Computed values

We ran PBE on CoNiF₄ in Cmmm (+1.2% shear strain between [001] and [010]) and found that its mean NN distance is 2.022 Å, its shortest Co–X distance (X in the first shell) is 2.026 Å and its longest Co–X distance (X = first-shell neighbor) is 2.059 Å.

When double perovskite Sr₂GaTaO₆ in Fm3̄m (+3% biaxial strain in the (110) plane, other dimensions held) is calculated with HSE06@PBE, the calculated Eg is 5.63 eV.